Computed values

1. Pb3Zr2O7 in I4/mmm: WC (remark: doubtful: it includes the strain energy of another functional's geometry) ΔH_f -2.22 eV atom⁻¹